{"formula": "amorphous SiO2 surface with Si-CH3 species at an areal density of 4.1 nm⁻²", "case": "O atom (in C5H2F6O2; bonded to C, and to Si of the surface; accepting an H bond from O) of reacted hexafluoroacetylacetone (enol) (turned into C6H5F6O2 (with CH3 from the slab, on Si)), adsorbed at an areal density of 0.69/nm²", "xc": "r²SCAN on r²SCAN+rVV10 geometries", "remark": "one small patch, and a learned potential made the glass; other products may be lower", "O Bader charge (ground state) [e]": -1.40, "net Bader charge of the core-ionized oxygen atom, core-hole charge included [e]": -0.80, "adsorbate Bader electron gain in the core-hole state (overstates charge transfer)": 0.30}
{"formula": "H-terminated Si(111) (one H per top Si atom) with 0.9 HF per nm² adsorbed", "case": "removal of one surface atom as SiF(g), simulation cell with a 1.15 nm² cross-section parallel to the surface", "xc": "r²SCAN+rVV10", "remark": "not checked against measurements; a rebuilt layer, which a real surface needn't reach; an upper bound", "removal energy at the easiest site found, with any ligands taken from the surface [eV]": 6.42}
{"formula": "a-InGaZnO4 at a low density of 4.75 g/cm³", "case": "10 O atoms (those within 4 Å of the defect) at interstitial H (charge -1; as H on metal; nearest metals Ga at 1.6 Å, Ga at 2.0 Å, Ga at 2.8 Å, Zn at 3.3 Å and In at 3.4 Å)", "xc": "DFT-r2SCAN", "remark": "not checked against measurements; a learned potential made the glass; usually not the lowest form at this charge; without the cell's charged background, about 0.2 eV higher per unit of positive charge", "mean initial-state ΔEB(O 1s) relative to the same atoms with no defect [eV]": -0.20}
{"formula": "bare Mo(110)", "case": "Mo(CO)6 adsorbed on a full inhibitor layer of trimethoxy(phenyl)silane (bound by SiPh(OMe)3 → SiC9H13O3* + ½ H2; 1.3 per nm²), less one molecule per cell,, 1.54 nm² cell", "xc": "rev-vdW-DF2//r²SCAN+rVV10", "remark": "not checked against measurements; the adsorbed molecule has taken so much charge that it has all but reacted", "molecular ΔE_ads (negative for binding) [eV]": -4.83}